First-principles data

compound; space group; system; method; remark; surface energy [J m⁻²]; observed
ScCoGe; P-62m; (10-10) surface, slab thickness = 5.5 Å; HSE12s; doubtful: it includes the strain energy of another functional's geometry; 0.51; -
avogadrite (potassium fluoroborate); -; (100) surface, slab thickness = 13.0 Å; r2SCAN+rVV10; -; 0.36; -
Cs2Cd2OSe2; C2/m; (010) surface, slab thickness = 6.5 Å; r2SCAN+D4; -; 0.45; -
WMoCrC3; P3m1; (11-20) surface, slab thickness = 4.3 Å; DFT (PBEsol); -; 3.83; -
Ag2In2Sn; P4/mbm; (101) surface, slab thickness = 9.1 Å; PET-MAD-S 1.6 (machine-learned potential); -; 0.52; -
Y5Au4Al; P4/mmm; (101) surface, 10.5 Å film; DFT (PBEsol); -; 1.47; -
SrPt2In2; C2/m; (110) surface, 12.1 Å film; WC; doubtful: it includes the strain energy of another functional's geometry; 1.06; -
InSbTe2; R3m; (11-20) surface, 6.4 Å film; DFT (r2SCAN); -; 0.27; -
GaSb (gallium antimonide); P42/mnm; (001) surface, slab thickness = 4.3 Å; DFT (r2SCAN); -; 0.42; -
Sr3Mg2Al4; C2/m; (010) surface, 4.8 Å film; DFT (r2SCAN); doubtful: it includes the strain energy of another functional's geometry; 0.58; -
Y2CrMoCSi2; Cm; (010) surface, slab thickness = 9.3 Å; hybrid DFT (HSE06); doubtful: it includes the strain energy of another functional's geometry; 2.19; -
TaRh3; P63/mmc; (0001) surface, slab thickness = 8.8 Å; hybrid DFT (HSE06); doubtful: it includes the strain energy of another functional's geometry; 2.64; -
MnAl (manganese aluminum); Pm-3m; (110) surface, slab thickness = 14.4 Å; DFT (PBEsol); -; 2.01; -
Sc2CuGa3; P3m1; (11-20) surface, slab thickness = 8.4 Å; DFT (PBEsol); -; 1.64; -
Pd (palladium); R-3m; (0001) surface, slab thickness = 4.5 Å; DFT (r2SCAN); -; 1.49; Pd (fcc, Fm-3m): mean surface energy = 2.1 J/m²
HfPtNiIn; F-43m; (110) surface, slab thickness = 9.0 Å; HISS+SOC; doubtful: it includes the strain energy of another functional's geometry; 1.63; -
MgCuInTe3; Cm; (010) surface, slab thickness = 6.6 Å; hybrid DFT (HSE06); -; 0.33; -
Cs2GeCl5Br; I4mm; (100) surface, slab thickness = 3.7 Å; hybrid DFT (HSE06); -; 0.11; -
ZrMoGe; Pnma; (010) surface, slab thickness = 5.3 Å; DFT (r2SCAN); -; 2.43; -
AgGaTe2 (silver gallium telluride); R3m; (11-20) surface, slab thickness = 4.4 Å; rMS-RPBEl; doubtful: it includes the strain energy of another functional's geometry; 0.04; -
Ti3V2C5; C2/m; (010) surface, 6.3 Å film; PET-OMAD-S (machine-learned potential); -; 1.80; -
MgNbCo2; P4/mmm; (110) surface, slab thickness = 6.4 Å; DFT (PBEsol); -; 1.93; -
CrB-type YSi; Cmcm; (001) surface, 5.7 Å film; DFT (r2SCAN); -; 1.31; -
Ba3In2O4S2; I4/mmm; (101) surface, 8.4 Å film; SevenNet-0 (machine-learned potential); -; 0.60; -